First-principles data

| Crystal | Space group | Case | Functional | Formation enthalpy [eV] |
|---|---|---|---|---|
| SrPdAu₄ | P-6m2 | neutral palladium on the gold site (8-fold site), 36-atom host supercell, chemical potentials taken from the elemental phases | PBEsol | -0.12 |